{"compound": "B2 CoAl", "system": "ε_biax = +1% in the (110) plane, all other strains zero", "method": "DFT-PBE", "density of states within about 0.2 eV of the Fermi level [states/eV per atom]": 0.462, "mean Fermi velocity [10⁵ m/s]": 2.989, "energy relative to the unstrained cell [meV/atom]": 3.153, "mean in-plane stress, positive in tension [GPa]": 4.182}